Simulation summary

HSE06 on r²SCAN geometries gives an O atom (bonded to 2 In and 1 Ga; 3.45 Å from the defect) at an O vacancy holding two H (charge 0; as two H on metals; the missing O was bonded to 4 In; nearest metals In at 2.1 Å, In at 2.3 Å, In at 2.3 Å, In at 2.5 Å and Zn at 3.5 Å) in low-density a-InGaZnO4 (ρ = 5.53 g/cm³) (remark: such values missed their lab check; a learned potential made the glass; the structure isn't a minimum in HSE06) a ¹⁷O quadrupolar coupling constant C_Q of 5.42 MHz.